Q: What does DD-r2SCAN give for the magnesium-boron pair (Mg<sub>Si</sub>–B<sub>C</sub>) in 4H-SiC (on the quasi-cubic site of C and the quasi-cubic site of Si, net spin 2 μB at charge +1 and 1 μB at charge 0, in a metastable form at charge 0) (remark: one charge is never the lowest (negative U); such values missed their lab check)?
A: The emission width at 0 K (electron capture at charge +1) is 0.35 eV and the emission width at 0 K (hole capture at charge 0) is 0.38 eV.

Task: estimate the r2SCAN result for tungsten at an interstitial site in α-Al<sub>2</sub>O<sub>3</sub> [R-3c] (net spin 0 μB at charge +4 and 1 μB at charge +3) (remark: the same atoms are lower as another defect; one charge is never the lowest (negative U); the spin is unsure; it has rearranged away from the named sites; such values missed their lab check).
Answer: emission width at 0 K (electron capture at charge +4) 0.65 eV and emission width at 0 K (hole capture at charge +3) 0.65 eV

Q: What does DD-r2SCAN give for the hydrogen-vacancy pair (H<sub>i</sub>–V<sub>O</sub>) in monoclinic HfO<sub>2</sub> (on the O site with 3 Hf neighbours at a mean 2.08 Å, net spin 1 μB at charge +2 and 0 μB at charge +1, in a metastable form at charge +1) (remark: one charge is never the lowest (negative U); the pair isn't bound at some charges; such values missed their lab check)?
A: The emission width at 0 K (electron capture at charge +2) is 0.47 eV.

Task: estimate the DD-r2SCAN result for Cu on La's site in hexagonal La2O3 [P-3m1] (net spin 0 μB at charge 0 and 1 μB at charge -1) (remark: it has rearranged away from the named sites; such values missed their lab check).
Answer: emission width at 0 K (electron capture at charge 0) 0.58 eV

Q: What does HSE06 give for a tantalum-for-gallium substitution in zinc-blende GaP [F-43m] (net spin 2 μB at charge 0 and 1 μB at charge -1) (remark: the spin is unsure; such values missed their lab check)?
A: The emission width at 0 K (hole capture at charge -1) is 0.12 eV.

Q: What does DD-r2SCAN give for a fluorine-for-oxygen substitution in C-type Sc<sub>2</sub>O<sub>3</sub> (net spin 1 μB at charge 0 and 0 μB at charge -1) (remark: such values missed their lab check)?
A: The emission width at 0 K (hole capture at charge -1) is 0.57 eV.

Task: estimate the HISS result for the vacancy-magnesium pair (V<sub>Zn</sub>–Mg<sub>Zn</sub>) in indium gallium zinc oxide InGaZnO<sub>4</sub> [P2/m] (with its cations ordered, net spin 1 μB at charge -1 and 0 μB at charge -2) (remark: one charge is never the lowest (negative U); such values missed their lab check).
Answer: emission width at 0 K (electron capture at charge -1) 0.51 eV

Task: estimate the r2SCAN result for the zirconium self-interstitial in baddeleyite (ZrO<sub>2</sub>) (net spin 0 μB at charge 0 and 1 μB at charge -1, in a metastable form at charge 0) (remark: one vibration describes it poorly; the host also self-traps holes; such values missed their lab check).
Answer: emission width at 0 K (hole capture at charge -1) 0.38 eV

Q: What does DD-r2SCAN give for a nickel-for-gallium substitution in zinc-blende GaSb [F-43m] (net spin 2 μB at charge -1 and 1 μB at charge -2) (remark: such values missed their lab check)?
A: The emission width at 0 K (hole capture at charge -2) is 0.08 eV.

Task: estimate the HISS result for Hf on Ga's site next to a vacancy of O in β-Ga2O3 [C2/m] (on the Ga site with 6 O neighbours at a mean 2.00 Å and the O site with 3 Ga neighbours at a mean 1.87 Å, net spin 1 μB at charge +2 and 0 μB at charge +1, in a metastable form at charge +2) (remark: one charge is never the lowest (negative U); the pair isn't bound at some charges; the host also self-traps holes; such values missed their lab check).
Answer: emission width at 0 K (hole capture at charge +1) 0.53 eV

Q: What does HSE06 give for the lithium-platinum pair (Li<sub>i</sub>–Pt<sub>Si</sub>) in c-Si (net spin 1 μB at charge 0 and 2 μB at charge -1) (remark: the spin is unsure; such values missed their lab check)?
A: The emission width at 0 K (hole capture at charge -1) is 0.11 eV.

Task: estimate the HISS result for the vacancy-titanium pair (V<sub>N</sub>–Ti<sub>Si</sub>) in beta-Si<sub>3</sub>N<sub>4</sub> (on the N site with 3 Si neighbours at a mean 1.73 Å, net spin 0 μB at charge +1 and 1 μB at charge 0) (remark: such values missed their lab check).
Answer: emission width at 0 K (electron capture at charge +1) 0.58 eV and emission width at 0 K (hole capture at charge 0) 0.58 eV